Computed values

Task: estimate the DFT-HSE06 result for a neutral W-on-V antisite in VW2MoSi8 (P4/mmm) (48-atom cell, from the pure elements) (remark: doubtful: it includes the strain energy of another functional's geometry).
Answer: defect formation energy 0.21 eV